Calculated properties

Zn2NBr, sheet, on the lattice of Zn2NCl; LAK (remark: doubtful); IP 4.18 eV
NbOI2 (niobium oxide diiodide), 2D sheet; LDA (remark: doubtful); IP 5.44 eV
PbSiCS, sheet; rev-vdW-DF2 (remark: doubtful); IP 4.92 eV
PbO, sheet, -3% uniaxial strain in its plane, at right angles to a shortest lattice vector; rSCAN; IP 4.82 eV
MoSe2 (molybdenum diselenide), 2D sheet, -1.2% uniaxial strain in its plane, at right angles to a shortest lattice vector; PBEsol; IP 5.34 eV
Sc2SeTe2, 2D sheet; PBE; IP 5.31 eV
ScFeCl6, 2D sheet, +2% biaxial strain in its plane; PBEsol; IP 7.33 eV
HfS2 (hafnium disulfide), 2D sheet; optB88-vdW; IP 6.58 eV